Calculated properties

## Sn5Ge5Si2 in Cm, monoclinic
GGA-PBE results
minimum distance from Ge to its nearest neighbors: 2.455 angstrom
distance from Ge to its farthest first-shell neighbor: 2.742 angstrom

## Mg2CdGe3O6 in Cm, monoclinic
GGA-PBEsol results
minimum distance from Ge to its nearest neighbors: 1.910 angstrom
distance from Ge to its farthest first-shell neighbor: 2.204 angstrom

## MnGeS2 in C2/m, monoclinic
GGA-PBE results
minimum distance from Ge to its nearest neighbors: 2.713 angstrom
distance from Ge to its farthest first-shell neighbor: 2.716 angstrom

## ordered CoGe0.5Si0.5 in P21, monoclinic
r²SCAN results
minimum distance from Ge to its nearest neighbors: 2.342 angstrom
distance from Ge to its farthest first-shell neighbor: 2.810 angstrom

## ordered Ge1.5Si1.5N4 in C2, monoclinic
GGA-PBEsol results
minimum distance from Ge to its nearest neighbors: 1.833 angstrom
distance from Ge to its farthest first-shell neighbor: 1.863 angstrom

## GeSi3O8 in P2/m
GGA-PBEsol results
minimum distance from Ge to its nearest neighbors: 1.843 angstrom
distance from Ge to its farthest first-shell neighbor: 1.925 angstrom

## Si2GeP4 in P21/m, monoclinic
r²SCAN results
minimum distance from Ge to its nearest neighbors: 2.311 angstrom
distance from Ge to its farthest first-shell neighbor: 2.342 angstrom

## PbGe5 in C2/m, monoclinic
GGA-PBE results
minimum distance from Ge to its nearest neighbors: 2.454 angstrom
distance from Ge to its farthest first-shell neighbor: 2.719 angstrom

## SiGeP2O in P21, monoclinic
r²SCAN results
minimum distance from Ge to its nearest neighbors: 1.826 angstrom
distance from Ge to its farthest first-shell neighbor: 1.826 angstrom

## W2GeSi3 in P2/m
r²SCAN results
minimum distance from Ge to its nearest neighbors: 2.636 angstrom
distance from Ge to its farthest first-shell neighbor: 2.725 angstrom

## cadmium germanium nitride in P3m1, trigonal, (0001) in-plane biaxial strain of +3%, no out-of-plane cell relaxation
GGA-PBE results
remark: doubtful
minimum distance from Ge to its nearest neighbors: 1.803 angstrom
distance from Ge to its farthest first-shell neighbor: 1.803 angstrom

## Si2GeO6 in C2, monoclinic, +0.75% isotropic strain within the (001) plane
GGA-PBEsol results
remark: doubtful
minimum distance from Ge to its nearest neighbors: 1.758 angstrom
distance from Ge to its farthest first-shell neighbor: 1.760 angstrom

## Ge2Si5C5 in Cm, monoclinic
r²SCAN+D3(BJ) results
minimum distance from Ge to its nearest neighbors: 1.896 angstrom
distance from Ge to its farthest first-shell neighbor: 2.967 angstrom

## ordered Ge0.5Si0.5O2 in P21, monoclinic
GGA-PBEsol results
minimum distance from Ge to its nearest neighbors: 1.743 angstrom
distance from Ge to its farthest first-shell neighbor: 1.756 angstrom

## ordered SnGe0.5Si1.5N4 in Pm, monoclinic
GGA-PBEsol results
minimum distance from Ge to its nearest neighbors: 1.811 angstrom
distance from Ge to its farthest first-shell neighbor: 1.823 angstrom

## Zn2GeSiN4 in Pc
GGA-PBEsol results
minimum distance from Ge to its nearest neighbors: 1.848 angstrom
distance from Ge to its farthest first-shell neighbor: 1.867 angstrom

## monoclinic cobalt monogermanide
GGA-PBE results
minimum distance from Ge to its nearest neighbors: 2.379 angstrom
distance from Ge to its farthest first-shell neighbor: 2.524 angstrom

## Pt3PdGe2Si2 in Pm, monoclinic
GGA-PBEsol results
minimum distance from Ge to its nearest neighbors: 2.486 angstrom
distance from Ge to its farthest first-shell neighbor: 2.943 angstrom

## ordered Sn0.5Ge0.5Se2 in P2/m, monoclinic
PBE+D3(BJ) results
minimum distance from Ge to its nearest neighbors: 2.603 angstrom
distance from Ge to its farthest first-shell neighbor: 2.605 angstrom

## ordered Ge0.25Si0.75 in P2/m, monoclinic
GGA-PBEsol results
minimum distance from Ge to its nearest neighbors: 2.387 angstrom
distance from Ge to its farthest first-shell neighbor: 2.441 angstrom

## ordered NiGe0.25Si0.75 in P21, monoclinic
GGA-PBEsol results
minimum distance from Ge to its nearest neighbors: 2.325 angstrom
distance from Ge to its farthest first-shell neighbor: 2.723 angstrom

## Ge8SSe7 in Pm
rev-vdW-DF2 results
minimum distance from Ge to its nearest neighbors: 2.442 angstrom
distance from Ge to its farthest first-shell neighbor: 2.607 angstrom

## Ta2NbGe3Si3 in C2, monoclinic
GGA-PBEsol results
minimum distance from Ge to its nearest neighbors: 2.605 angstrom
distance from Ge to its farthest first-shell neighbor: 2.855 angstrom

## Si3CGe2 in Cm, monoclinic
GGA-PBEsol results
minimum distance from Ge to its nearest neighbors: 2.269 angstrom
distance from Ge to its farthest first-shell neighbor: 2.488 angstrom

## ordered Sn0.5Ge0.5C in Cm, monoclinic
r²SCAN results
minimum distance from Ge to its nearest neighbors: 1.958 angstrom
distance from Ge to its farthest first-shell neighbor: 2.026 angstrom

## NaGeNO in Pca21, orthorhombic
GGA-PBEsol results
remark: doubtful
minimum distance from Ge to its nearest neighbors: 1.751 angstrom

## ordered Sn0.25Ge0.75Te in C2/m, monoclinic
GGA-PBEsol results
minimum distance from Ge to its nearest neighbors: 2.924 angstrom
distance from Ge to its farthest first-shell neighbor: 3.001 angstrom

## Ge6SSe2Te3 in C2, monoclinic
GGA-PBE results
minimum distance from Ge to its nearest neighbors: 2.473 angstrom
distance from Ge to its farthest first-shell neighbor: 3.128 angstrom

## ordered TiSi0.5Ge1.5 in C2, monoclinic
r²SCAN results
minimum distance from Ge to its nearest neighbors: 2.596 angstrom
distance from Ge to its farthest first-shell neighbor: 2.879 angstrom

## GeSi2N4 in Cc, monoclinic
GGA-PBE results
minimum distance from Ge to its nearest neighbors: 1.843 angstrom
distance from Ge to its farthest first-shell neighbor: 1.870 angstrom

## SnGeSeTe in Pm
r²SCAN+rVV10 results
minimum distance from Ge to its nearest neighbors: 2.528 angstrom
distance from Ge to its farthest first-shell neighbor: 2.767 angstrom

## Y2HfGeO7 in Cm, monoclinic
GGA-PBEsol results
minimum distance from Ge to its nearest neighbors: 1.748 angstrom
distance from Ge to its farthest first-shell neighbor: 1.799 angstrom